First-principles data

Crystal, Space group, System, Method, Remark, Substitution energy [eV]
Th3P4-type Pa3As4, -, "Sb-for-As substitution (Sb_As), 1 in 16", mBEEF, doubtful: it includes the strain energy of another functional's geometry, 1.14
orthorhombic CsRbMgSn, Amm2, "Sb-for-Sn substitution (Sb_Sn) (site 1 of 2), 1 in 8", r2SCAN, doubtful, -0.84
rhombohedral Bi2Se3, -, "Hf-for-Bi substitution (Hf_Bi), 1 in 14", SCAN+rVV10, doubtful: it includes the strain energy of another functional's geometry, -2.41
orthorhombic TiWMoAl9, Fmm2, "Si-for-Al substitution (Si_Al) (next to 8 Al, 1 Mo, 1 Ti and 2 W), 1 in 27", HSE06, -, 0.74
ScTe, P63/mmc, "Br substituting for Te (site 2 of 2), 1 in 16", r2SCAN, -, 0.80
LaY2Ni9, C2/m, "Co substituting for Ni (site 3 of 3), 1 in 27", MACE-MPA-0 (machine-learned potential), -, 0.40
rhombohedral LaIr2CoAl4, R-3m, "Rh-for-Ir substitution (Rh_Ir), 1 in 8", PBEsol, -, -0.08
Pd2AgSe4, I41/amd, "In substituting for Ag, 1 in 4", MACE-MPA-0 (machine-learned potential), -, -0.70
α-Ta2C, -, "Ni-for-Ta substitution (Ni_Ta), 1 in 18", optPBE-vdW, -, 2.48
cubic Mg3Au4Sn, Im-3m, "Ga-for-Sn substitution (Ga_Sn), 1 in 4", vdW-DF, doubtful: it includes the strain energy of another functional's geometry, -0.53
rhombohedral Sc3In3AlN7, R3m, "Y-for-Sc substitution (Y_Sc) (site 1 of 3), 1 in 9", r2SCAN, -, 0.84
tetragonal Y4Ru3In, P4/mmm, "Ga-for-In substitution (Ga_In), 1 in 4", SevenNet-0 (machine-learned potential), -, -0.49